DFT results

DFT (PBEsol) gives Pt₄Ce in I4/mmm a volume per atom of 18.0 Å3/atom.
PET-MAD-S 1.6 (machine-learned potential) predicts that Ag₂RhRuW₄ in Pmma ((2,2) superlattice) has a volume per atom of 15.3 Å3/atom.
PET-OMat-S (machine-learned potential) gives MnRb₂Br₄ in I4/mmm (remark: not the ground state) a heat of formation of -1.49 eV atom⁻¹.
r2SCAN+rVV10 gives Sn2Zn2TeSSe2 in P3m1 (1 + 1 superlattice) a volume per atom of 27.6 Å3/atom.
WC predicts that CsBaSb in P4/nmm (remark: doubtful: it includes the strain energy of another functional's geometry) has a heat of formation of -0.77 eV atom⁻¹.
HISS predicts that Al₂Y₃Mg in P4/mmm has a DOS within ~0.4 eV of EF of 0.398 states/eV per atom.
EAM (force field) gives Pt2Co3Cu3 in R-3m (1 + 1 superlattice) a Voigt–Reuss–Hill shear modulus of 52.97 GPa, an E_VRH of 144.6 GPa, a Poisson's ratio (Hill) of 0.365, a polycrystalline longitudinal elastic wave velocity vl of 4.326 km/s, an isotropic aggregate VS of 1.997 km/s and a Debye temperature from elastic wave velocities of 293.9 K.
HSE06 hybrid DFT gives NbLiO₂ in P6₃/mmc a heat of formation of -2.54 eV atom⁻¹.
HSE06 hybrid DFT gives Ta3Nb3Te2 in R32 (1 + 1 superlattice) a volume per atom of 18.1 Å3/atom.
HSE12s gives FeMoTa₂ in P4/mmm a computed energy band gap of 0.00 eV.
GFN1-xTB (tight binding) gives cubic BAs in F-43m an electron band mass of 0.35 mₑ.
r2SCAN meta-GGA predicts that ZnTi₂N in R-3m has an a of 2.999 Å, a unit-cell parameter c of 19.98 Å, a D_calc of 5.608 g/cm3, an average nearest-neighbor distance ⟨dNN⟩ of 2.253 Å and a mean separation ⟨d⟩ between titanium and its 3 closest neighbors of 2.075 Å.
r2SCANh predicts that SnBa₆GeO₂ in P4/mmm ((1,1) superlattice) has a computed energy band gap of 0.00 eV.
r2SCAN meta-GGA gives MgNbFeCo in P4/mmm (2 + 2 superlattice) a heat of formation of 0.15 eV atom⁻¹.
DFT (PBEsol) gives AlGaN2 in R3m (2 + 2 superlattice) a Debye temperature from elastic wave velocities of 725.9 K.
DSH predicts that GaAlS₂Te in Imm2 ((1,1) superlattice) has a computed energy band gap of 3.40 eV.